DFT results

| Formula | Case | Functional | Remark | ΔWF upon coating [eV] |
|---|---|---|---|---|
| adsorbate-free Re(0001) surface | ordered monolayer of the carboxylic acid C9H18O2 (R-COOH → RCOO* + ½ H2, R = octyl), 1-molecule cell, 3.81 molecules/nm² | BEEF-vdW on rev-vdW-DF2 geometries | this kind of calculation missed its lab check; such changes were mostly too negative | -1.54 |